First-principles data

formula	system	method	remark	energy of the +2/+1 charge transition level above the valence-band maximum of silicon [eV]	energy of the +1/0 charge transition level above the valence-band maximum of silicon [eV]
S on the Si site near the interface of Si3N4 on Si(001)	3.3 Å into the Si from interface 1	HISS	one site in one model; the same calculation in HSE06 missed its lab check	1.15	1.33